Simulation summary

non-crystalline In–Ga–Zn oxide with [In]:[Ga]:[Zn] = 2:3:1, O atom (neighbours Ga at 1.83 Å (which has 4 O), Zn at 1.93 Å (5 O), In at 2.09 Å (4 O); 3.13 Å from the defect) at an O vacancy (charge +1; the missing O was bonded to 3 In; nearest metals In at 2.0 Å, In at 2.1 Å, In at 2.5 Å, Zn at 3.4 Å and Ga at 3.5 Å) by LAK on r2SCAN geometries (remark: a learned potential made the glass; this form is never the stable one in HSE06) → Ns↑ − Ns↓ in the atom's PAW sphere 0.004 electrons, atomic p spin population (PAW sphere) 0.053 electrons
low-density amorphous InGaZnO4 (5.53 g/cm³), H atom (neighbours Zn at 1.75 Å (which has 2 O), Zn at 1.77 Å (3 O); nearest O at 2.61 and 2.91 Å) at an O vacancy holding two H (charge +1; as two H on metals; the missing O was bonded to 1 Ga and 2 Zn; nearest metals Zn at 1.8 Å, Ga at 2.2 Å, Zn at 2.5 Å, Zn at 3.3 Å and Ga at 3.7 Å) by LAK on r2SCAN geometries (remark: a learned potential made the glass; the structure isn't a minimum in HSE06; this form is never the stable one in HSE06) → Ns↑ − Ns↓ in the atom's PAW sphere 0.112 electrons
amorphous InGaO_x (In/Ga = 1/5), Ga atom (neighbours O at 1.85, 1.89 and 1.90 Å; H at 1.66 Å; nearest metal Ga at 2.75 Å; 1.66 Å from the defect) at an O vacancy holding one H (charge 0; as H on metal; the missing O was bonded to 3 Ga; nearest metals Ga at 1.8 Å, Ga at 1.9 Å, Ga at 2.2 Å, Ga at 3.3 Å and In at 3.9 Å) by HSE06 on r2SCAN geometries (remark: a learned potential made the glass; the structure isn't a minimum in HSE06; this form is never the stable one in HSE06) → Ns↑ − Ns↓ in the atom's PAW sphere 0.011 electrons, atomic p spin population (PAW sphere) 0.018 electrons, spin-up minus spin-down d occupation in the atom's PAW sphere 0.009 electrons
amorphous In-Ga-Zn oxide (In:Ga:Zn = 2:1:1), H atom (neighbours Zn at 1.69 Å (which has 4 O), In at 2.07 Å (5 O); nearest O at 2.32 and 2.45 Å) at interstitial H (charge 0; as H on metal; nearest metals Zn at 1.7 Å, In at 2.1 Å, Zn at 2.6 Å, In at 2.8 Å and In at 3.0 Å) by r2SCAN (remark: a learned potential made the glass; the structure isn't a minimum in HSE06; this form is never the stable one in HSE06) → Ns↑ − Ns↓ in the atom's PAW sphere 0.144 electrons
non-crystalline In–Ga–Zn oxide with [In]:[Ga]:[Zn] = 1:3:2, In atom (neighbours O at 2.07, 2.12, 2.14, 2.19 and 2.33 Å; nearest metal Ga at 3.00 Å; 2.27 Å from the defect) at an O vacancy (charge +1; the missing O was bonded to 2 In and 2 Zn; nearest metals In at 1.9 Å, In at 2.3 Å, Zn at 2.3 Å, Zn at 2.4 Å and Zn at 3.4 Å) by LAK on r2SCAN geometries (remark: a learned potential made the glass; this form is never the stable one in HSE06) → Ns↑ − Ns↓ in the atom's PAW sphere 0.007 electrons, atomic p spin population (PAW sphere) -0.001 electrons, spin-up minus spin-down d occupation in the atom's PAW sphere 0.001 electrons
glassy Ga2O3, Ga atom (neighbours O at 1.81, 1.84, 1.85 and 1.87 Å; nearest metal Ga at 2.76 Å; 4.87 Å from the defect) at an O vacancy (charge +1; the missing O was bonded to 2 Ga; nearest metals Ga at 1.9 Å, Ga at 2.9 Å, Ga at 3.1 Å, Ga at 3.4 Å and Ga at 3.5 Å) by r2SCAN (remark: a learned potential made the glass; this form is never the stable one in HSE06) → Ns↑ − Ns↓ in the atom's PAW sphere 0.001 electrons, atomic p spin population (PAW sphere) 0.001 electrons, spin-up minus spin-down d occupation in the atom's PAW sphere 0.001 electrons
non-crystalline In–Ga–Zn oxide with [In]:[Ga]:[Zn] = 1:3:6, O atom (neighbours Ga at 1.83 Å (which has 4 O), Zn at 1.96 Å (5 O), In at 2.07 Å (6 O); 2.33 Å from the defect) at an O vacancy (charge +1; the missing O was bonded to 2 Ga and 1 Zn; nearest metals Ga at 1.5 Å, Ga at 1.6 Å, Zn at 3.0 Å, Zn at 3.1 Å and Zn at 3.5 Å) by LAK on r2SCAN geometries (remark: a learned potential made the glass; this form is never the stable one in HSE06) → Ns↑ − Ns↓ in the atom's PAW sphere 0.006 electrons, atomic p spin population (PAW sphere) 0.056 electrons
non-crystalline In–Ga–Zn oxide with [In]:[Ga]:[Zn] = 1:2:1, Ga atom (neighbours O at 1.82, 1.89, 1.90 and 1.92 Å; nearest metal Zn at 3.03 Å; 4.65 Å from the defect) at an O vacancy (charge +1; the missing O was bonded to 2 Ga and 1 Zn; nearest metals Ga at 1.6 Å, Zn at 2.6 Å, Ga at 2.7 Å, Ga at 2.9 Å and Ga at 3.1 Å) by HSE06 on r2SCAN geometries (remark: a learned potential made the glass; this form is never the stable one in HSE06) → Ns↑ − Ns↓ in the atom's PAW sphere 0.005 electrons, atomic p spin population (PAW sphere) 0.004 electrons, spin-up minus spin-down d occupation in the atom's PAW sphere 0.002 electrons